ZrSnS2Se2 [C2/m], Sb substituting for Sn, 1 in 6
functional: PET-OMAD-S+D3(BJ) (machine-learned potential)
substitution energy: 0.46 eV

Pd5SnGe [P4/mmm], Cd substituting for Sn, 1 in 4
functional: r2SCAN+SOC
remark: doubtful: it includes the strain energy of another functional's geometry
substitution energy: 0.57 eV

Cs2I4Te [No. 139], Sb dopant on a Te site, 1 of 4 replaced
functional: DFT-PBEsol
substitution energy: 0.16 eV

Ge3Si4Sn5 [No. 156], As dopant on a Ge site (next to 3 Ge and 1 Sn), 1 of 9 replaced
functional: DFT-PBEsol
remark: doubtful
substitution energy: 0.20 eV

CaITeTl, Se dopant on an I site in a sheet, 1 of 9 replaced
functional: DFT (LDA)
remark: doubtful: it includes the strain energy of another functional's geometry
substitution energy: 2.27 eV

Bi2I2SSe, Br dopant on an I site (site 2 of 2) in a sheet, 1 of 12 replaced
functional: BLYP
remark: doubtful: it includes the strain energy of another functional's geometry
substitution energy: -0.36 eV

Ga2InSe2Te [No. 1], I dopant on a Se site (site 4 of 4), 1 of 12 replaced
functional: r2SCAN+D3(BJ)-ATM
remark: doubtful
substitution energy: 1.37 eV

CaO6TeZr [No. 149], S dopant on an O site, 1 of 18 replaced
functional: DFT-PBEsol
substitution energy: 2.87 eV

lead(II) oxide [No. 186], Bi dopant on a Pb site (site 2 of 2), 1 of 16 replaced
functional: r2SCAN+rVV10+SOC
substitution energy: 1.24 eV

aluminum tetraoxycarbide [No. 36], As dopant on a C site, 1 of 6 replaced
functional: DFT (LDA)
remark: doubtful: it includes the strain energy of another functional's geometry
substitution energy: 2.87 eV

As3Ba2Cd2 [No. 12], Cu dopant on a Cd site (site 2 of 2), 1 of 12 replaced
functional: DFT-HSE06
substitution energy: 0.88 eV

ordered Ga0.6Al0.4P [No. 5], Sb dopant on a P site (site 3 of 3), 1 of 15 replaced
functional: DFT-PBEsol
substitution energy: 1.05 eV

Cu3Se3Y [No. 148], Zn dopant on a Cu site, 1 of 12 replaced
functional: r2SCAN+D3(BJ)-ATM+SOC
remark: doubtful: it includes the strain energy of another functional's geometry
substitution energy: 1.05 eV

CuS3ScSn [No. 11], Zn dopant on a Cu site, 1 of 6 replaced
functional: DFT-r2SCAN
substitution energy: 0.42 eV

MnAl12 [Im-3], W substituting for Mn, 1 in 4
functional: rSCAN
remark: doubtful: it includes the strain energy of another functional's geometry
substitution energy: -0.12 eV

GaSe, Te substituting for Se (site 1 of 3) in a sheet, 1 in 18
functional: PBEsol+D3(BJ)
remark: doubtful: it includes the strain energy of another functional's geometry
substitution energy: 0.59 eV

h-ditungsten trinitride, S dopant on a N site (3-fold site), 1 of 24 replaced
functional: r2SCAN+rVV10
substitution energy: -1.70 eV

Ti3Al [P63/mmc], Cu substituting for Al, 1 in 12
functional: DFT-PBEsol
remark: doubtful
substitution energy: 1.35 eV

Ba3Mg2Zn [No. 123], Cd dopant on a Zn site, 1 of 4 replaced
functional: r2SCAN+D3(BJ)-ATM
substitution energy: -0.37 eV

D022 tantalum trialuminide, Hg dopant on an Al site (site 1 of 2), 1 of 27 replaced
functional: DFT-PBEsol
substitution energy: 1.15 eV

O6PbSr2Zr [No. 14], La dopant on a Zr site, 1 of 4 replaced
functional: DFT-HSE06
substitution energy: 4.70 eV

CaMgSn [P4/nmm], Ge substituting for Sn, 1 in 8
functional: PET-OMat-S (machine-learned potential)
substitution energy: 0.08 eV

AuGeLaSr [No. 216], Si dopant on a Ge site, 1 of 8 replaced
functional: DFT-r2SCAN
substitution energy: 0.53 eV

MgScInS4 [Imma], Sb substituting for S (next to 1 In, 2 Mg and 1 Sc), 1 in 16
functional: DFT-r2SCAN
substitution energy: 3.60 eV

SiTa3 [No. 1], Nb dopant on a Ta site (4-fold site), 1 of 24 replaced
functional: DFT-HSE06
remark: doubtful: it includes the strain energy of another functional's geometry
substitution energy: -0.05 eV

Bi2MnS4 [No. 2], Al dopant on a Mn site (site 2 of 2), 1 of 4 replaced
functional: DFT (LDA)
remark: not the ground state; doubtful: it includes the strain energy of another functional's geometry
substitution energy: -0.86 eV

AgInSe2 [R-3m], Ga substituting for In, 1 in 7
functional: DFT-r2SCAN
substitution energy: 0.51 eV

Ta3Nb2C2N3 [P3m1], Ru substituting for Ta (site 1 of 3), 1 in 12
functional: DFT-r2SCAN
substitution energy: 1.22 eV

Cs2NaFeBr6 [I4/mmm], Ra substituting for Cs, 1 in 6
functional: r2SCAN+rVV10
remark: not the ground state
substitution energy: -2.39 eV

As4Cd2Ge [No. 62], Pb dopant on a Cd site, 1 of 8 replaced
functional: DFT-PBEsol
substitution energy: 0.69 eV

Nb2Te [No. 129], S dopant on a Te site, 1 of 8 replaced
functional: rVV10
substitution energy: -1.40 eV

AlB2-type tantalum diboride, Nb dopant on a Ta site, 1 of 8 replaced
functional: DFT-r2SCAN
substitution energy: -0.33 eV